Computed values

[AM05] MoAl₅ in P6₃22, V_Al (q = 0) center (site 2 of 3), cell size N_atoms = 48: average DOS within approximately ±0.4 eV of the Fermi level = 0.288 states/eV per atom
[GGA-PBEsol] CaF2-type cobalt disilicide, Ge_Si center, Ge doping level: 25%: average DOS within approximately ±0.4 eV of the Fermi level = 0.377 states/eV per atom
[DFT-LDA] CsAgF3 perovskite in I4/mcm, Cl substituting for F (6-fold site), 16.7% Cl: average DOS within approximately ±0.4 eV of the Fermi level = 0.158 states/eV per atom
[optB88-vdW] Hf₂SSeTe₂ in Cm: average DOS within approximately ±0.4 eV of the Fermi level = 0.163 states/eV per atom